Simulation summary

According to rev-vdW-DF2, CCCH2CHC(O)O adsorbed on the Ir (100) facet has a smallest bond length between C of the adsorbate and Ir of the surface of 1.96 Å, a smallest bond length between O of the adsorbate and Ir of the surface of 2.11 Å, a maximum C–C bond distance in the adsorbate of 1.52 Å and a longest carbon-oxygen bond length in the adsorbate of 1.34 Å.